With DFT (LDA), we obtain for CaPbS₄Sr₂ (P2/m) a heat of formation of -2.0 eV per atom. Calculations on Cu₅W (R32) with SevenNet-0 (machine-learned potential) yield a modulus of rigidity (Hill average) of 22.64 GPa, an E_VRH of 64.89 GPa, a C11 of 209.8 GPa, a C12 of 182.8 GPa, a C13 of 109.3 GPa and a C33 of 236.7 GPa. Calculations on Ge₂O₈SiSn (P2/m) with DFT-r2SCAN yield an average electron effective mass of 0.29 mₑ. With DFT-HSE06, we obtain for Hf₂Ir₆Pt₃Zr (C2/m) a theoretical bandgap of 0.0 eV. Calculations on BiGa₂Ir₄Nb₄Sb (I4̄) with DFT-PBEsol yield a C13 of 146.0 GPa, a C33 of 263.9 GPa, a C44 of 77.65 GPa, a Poisson's ratio (Voigt–Reuss–Hill average) of 0.332, a longitudinal sound velocity vl (polycrystalline) of 4.876 km/s and a transverse wave speed cT in a polycrystalline solid of 2.443 km/s. Calculations on CdSeTeZn (P3m1) (-4.5% (0001) biaxial strain, out-of-plane dimension fixed) with r²SCAN+D3(BJ)+SOC yield a total energy per atom referenced to zero strain of 44.47 meV per atom and a half-trace of the in-plane stress tensor (compression negative) of -6.184 GPa. Calculations on Ge₂P₃SbZn₂ (C2) (-1.2% axial strain in the [010] direction) with DFT-PBEsol (remark: without LO-TO splitting) yield a highest optical phonon frequency at Γ of 367 cm-1. Calculations on AsBi₂PSc₄ (P2/m) (at 1.5 GPa) with HSEsol+SOC yield a density of states within about 0.2 eV of the Fermi energy of 0.191 states/eV per atom. With MACE-MPA-0 (machine-learned potential), we obtain for La4YLiS8 (I-4) a K0 of 65 GPa. Calculations on LuO₈V₂Y (I4̄) with DFT-r2SCAN yield an elastic-constant Debye temperature TD of 492.6 K. Calculations on Al₃As₂Sb (P3m1) with WC (remark: doubtful: it includes the strain energy of another functional's geometry) yield a heat of formation of -0.3 eV per atom. With DFT-HSE06, we obtain for Al₄BaS₄Se₄Sr (C222) (at 2 GPa) a theoretical bandgap of 4.4 eV. With DFT-r2SCAN, we obtain for Bi₂CaHfO₆ (R3) ((0001) in-plane biaxial strain of -3.6%) a volume of 14 Å^3/atom. With DFT-PBEsol, we obtain for CsMnSe₂ (I4̄m2) a volume of 29 Å^3/atom. Calculations on V4ReCu3As4 (I4mm) with PET-MAD-S 1.6 (machine-learned potential) yield a volume of 14 Å^3/atom. With DFT-PBEsol, we obtain for MgCdZn3Se5 (R3m) a hole effective mass (harmonic mean over directions) of 0.313 mₑ, a modulus of rigidity (Hill average) of 20.88 GPa, an E_VRH of 55.87 GPa, a C11 of 90.28 GPa and a C12 of 41.21 GPa. Calculations on Nb2MoPt (Fm-3m) with DFT (LDA) yield a lowest Γ-point phonon frequency excluding acoustic modes (imaginary reported as negative) of 114.6 cm-1. With AM05, we obtain for 4H-Au (P63/mmc) (started as P63/mmc) a density of states within about 0.2 eV of the Fermi energy of 0.289 states/eV per atom. With MS1, we obtain for Hf₂NTl (P6₃/mmc) a volume of 17 Å^3/atom. With MS-PBEl, we obtain for Bi₂ClInSe₄ (C2/m) a hole effective mass (harmonic mean over directions) of 0.403 mₑ. With DFT-r2SCAN, we obtain for InN₃Sc₂ (P3̄m1) (-3.6% (0001) biaxial strain, out-of-plane dimension fixed) a mean nearest-neighbor separation of 2.211 Å, a shortest Sc–neighbor distance in the first coordination shell of 2.196 Å and a maximum first-shell bond length around scandium of 2.221 Å. Calculations on BaScAgSe3 (Cmcm) with PET-MAD-S 1.6 (machine-learned potential) yield a heat of formation of -1.7 eV per atom. Calculations on AsAuSr₂ (R3m) with DFT-r2SCAN yield an average electron effective mass of 0.42 mₑ. With GFN1-xTB (tight binding), we obtain for AsB₄N₂P (P3m1) a lowest Γ-point phonon frequency excluding acoustic modes (imaginary reported as negative) of 128.3 cm-1. With rVV10, we obtain for Pt₂S₄Te₂Zr (P3m1) (lattice parameters set to Hf₂ZrS₄Te₂ values) a mean nearest-neighbor separation of 2.580 Å and an average distance from the Pt site to its first coordination shell of 2.490 Å. Calculations on Al₂Ga₃InSb₆ (Pmm2) with PET-OMAD-S (machine-learned potential) (remark: without LO-TO splitting) yield a highest optical phonon frequency at Γ of 319 cm-1. With DFT-HSE06, we obtain for O₁₂PY₆ (R3̄) a heat of formation of -3.2 eV per atom. Calculations on B20 GeRu (P2₁3) (+1% [110] uniaxial strain, lateral dimensions fixed) with DFT-r2SCAN yield a lowest Γ-point phonon frequency excluding acoustic modes (imaginary reported as negative) of 118.8 cm-1. With DFT-PBEsol, we obtain for AlNbO₆Sr₂ (Fm3̄m) (remark: without LO-TO splitting) a highest optical phonon frequency at Γ of 842 cm-1. Calculations on AsBiFr₄Sb₄ (Fmm2) with DFT-PBEsol yield a volume of 48 Å^3/atom. Calculations on KNaF2 (R-3m) with DFT-r2SCAN yield a volume of 23 Å^3/atom. With DFT (LDA), we obtain for Al₂B₂N₅Sc (Imm2) a theoretical minimum direct band gap of 2.075 eV.